Calculated properties

compound  space group  case  theory  remark  result
hexagonal BaPtCu  P-6m2  La replacing Ba, substitution level 1/8  PET-OMat-S (machine-learned potential)  -  substitution energy -0.65 eV
orthorhombic Zn2CuAg  Imma  -  LDA  -  calculated band gap 0.00 eV
La4BiAs2  P21/m  -  r²SCAN  -  lattice constant a 4.439 Å; lattice constant b 14.60 Å; lattice constant c 7.521 Å
rhombohedral CaTaN2  R-3m  -  TASK  -  density of states within about 0.2 eV of the Fermi level 0.298 states/eV per atom; mean Fermi velocity 6.282 10⁵ m/s
monoclinic Hf2CuGe(110) surface  P21/m  film 9.0 angstroms in thickness  BEEF-vdW  doubtful: it includes the strain energy of another functional's geometry  surface energy 2.07 J/m²
Sr2MgPoO6  C2/m  -  CAM-B3LYP  -  calculated gap between filled and empty levels 5.886 eV
tetragonal CuAg2InTiSe4  P-42m  -  PBEsol  doubtful  hole mass (harmonic mean over directions) 0.882 m_e
monoclinic MgCu2SiS2TeSe  Cm  -  HSE06  -  density 4.303 g/cm³; mean distance to the nearest neighbour 2.302 Å; lattice constant a 8.061 Å; lattice constant b 7.951 Å; lattice constant c 6.695 Å; β of the conventional cell 125.9 °